* BaBi2B4O10 (P21/c), O vacancy, site 4e at 0.44 0.12 0.41: r2SCAN with HSE06 band edges (remark: further charges may be stable) unpaired electron number in the q = +2 state 0.00, unpaired electron number in the q = +1 state 1, unpaired electron number in the q = 0 state 0.00
* cubic NiSb3 (100) (Im-3), terminated by a half-occupied layer of Sb, with Sb and Ni beneath: r²SCAN outward shift δz of outer Sb atoms with respect to mid-slab 0.02 Å
* tetragonal LaScSb (I4/mmm), dilute Mn dopant: r2SCAN+rVV10 (remark: it replaces Sb) dissolution energy at saturation 0.70 eV, volume change -1.8 Å³ per solute atom, magnetic moment m of the solute -4.0 Bohr magnetons
* Cu3AsS4 (Pmn21), (010) surface, ending in CuAsS2 over Cu2S2, from the bulk band edges: r²SCAN E_vac − E_VBM 5.53 eV